DFT results

According to rigid-ion Morse (force field), MgCoO₂ (P3m1) (remark: not the ground state) has an isotropic shear modulus μ (Hill approximation) of 31.41 GPa, an isotropic Young's modulus in the Voigt–Reuss–Hill (VRH) scheme of 86.51 GPa, a c11 of 170.6 GPa, a c12 of 111.3 GPa, a c13 of 98.68 GPa and a c33 of 124.0 GPa. At the MACE-MPA-0 (machine-learned potential) level, MnFePtPd (P4mm) (remark: not the ground state) shows an isotropic shear modulus μ (Hill approximation) of 71.50 GPa, an isotropic Young's modulus in the Voigt–Reuss–Hill (VRH) scheme of 188.1 GPa, a c11 of 247.6 GPa, a c12 of 93.44 GPa, a c13 of 153.1 GPa and a c33 of 253.2 GPa.